SCAN+rVV10 gives a neutral Cu interstitial in AuSnSb (F-43m) (24-atom cell, from the pure elements) (remark: doubtful: it includes the strain energy of another functional's geometry) a ΔE_f of 0.96 eV.
optPBE-vdW gives a neutral Zr vacancy in ZrTa2WC4 (I-4m2) (32-atom cell, from the pure elements) a ΔE_f of 4.04 eV.
PET-OMat-S (machine-learned potential) predicts that a neutral Ti interstitial in Ba2ZrTiO6 (barium zirconium titanium oxide) (Fm-3m, #225) (40-atom host supercell, chemical potentials taken from the elemental phases) has a ΔE_f of 4.81 eV.
DFT (PBEsol) gives a neutral missing Ta atom in Ta-W-Mo compound TaW5Mo2 (I4/mmm, #139) (32-atom host supercell, chemical potentials taken from the elemental phases) a ΔE_f of 4.42 eV.
PET-OMAD-S (machine-learned potential) predicts that a neutral missing Ge atom (4-fold site) in Sr2Cu4AlGe3 (strontium copper aluminum germanide) (P-4m2, #115) (30-atom host supercell, chemical potentials taken from the elemental phases) has a ΔE_f of 2.16 eV.
DFT (PBEsol) predicts that a neutral Ba interstitial in BaNbAs (barium niobium arsenide) (P4/nmm, #129) (48-atom host supercell, chemical potentials taken from the elemental phases) has a ΔE_f of 1.93 eV.
DFT-LDA predicts that a neutral Al antisite on the As site (site 2 of 6) in InGaAl4As6 (indium gallium aluminum arsenide) (P3m1, #156) (48-atom host supercell, chemical potentials taken from the elemental phases) (remark: doubtful: it includes the strain energy of another functional's geometry) has a ΔE_f of 3.18 eV.
DFT (PBEsol) predicts that a neutral P vacancy (site 3 of 6) in Ga2AlP3 (Cm) (36-atom cell, from the pure elements) has a ΔE_f of 3.52 eV.